formula & symmetry & system & theory & remark & result \\
\hline
niobium selenide (NbSe$_5$) & - & nanosheet & r2SCAN-L & - & electronic density of states near the Fermi level (within about 0.4 eV) 0.333 states/eV per atom \\
yttrium rhodium silicide (Y$_2$Rh$_3$Si) & #194 & (10$\bar{1}$0)-oriented surface, t$_{film}$ = 4.7 Å & HSE06 & - & work function 3.18 eV \\
Cu2InSi & P21/m & - & N12 & doubtful: it includes the strain energy of another functional's geometry & formation energy -0.01 eV per atom \\
strontium calcium germanide (SrCaGe) & #216 & (110)-oriented surface, t$_{film}$ = 13.0 Å & HSEsol & - & CBM depth below vacuum 2.90 eV \\